MGGAC predicts that Fe2Cu4InGa (P4/mmm) (fixed Fe2Rh4InGa cell) has a magnetic moment of 0.77 μB/atom. DFT-PBEsol gives post-perovskite Fe2O3 (Cmcm) (+2.4% biaxial strain in the (010) plane) a magnetic moment of 1.20 μB/atom. Experimentally, unstrained Fe2O3 (maghemite (γ)) has a saturation moment per atom of 0.5 μB.